crystal	space group	system	functional	formation energy [eV/atom]
Au2Ta11C9	R-3m	-	DFT-r2SCAN	-0.6
Fe4NbZr	F-43m	-	DFT-r2SCAN	-0.1
Zn2Nb2Se5	P3	-	r²SCAN+rVV10	-0.9
ordered Hf0.5Ti0.5Mn2	F-43m	-	DFT-PBEsol	-0.2
Fe2Cu20O13	C2	-	r²SCAN+U	-0.7
IrNb5Ta6	Immm	-	DFT-r2SCAN	-0.2
Mg5B4	R-3m	-	DFT-r2SCAN	-0.1
IrFe7Nb8Sb8	R3m	-	DFT-r2SCAN	-0.1
CoSbP2	Immm	spin-paired calculation	DFT-r2SCAN	-0.1
RhSr3O5	Pcca	-	DFT-r2SCAN	-2.4
GeMoO4	P21/c	-	DFT-r2SCAN	-1.9
TaAgBa2O5	P21/m	-	DFT-r2SCAN	-2.7
LaSr2SbO6	P21/c	-	DFT-r2SCAN	-2.9
WSb2F	P-1	-	r²SCAN+rVV10	-0.7
Sr2CoTeSe5	P21	-	DFT-r2SCAN	-1.1
Ta2TiO7	C2/c	-	r²SCAN+rVV10	-3.2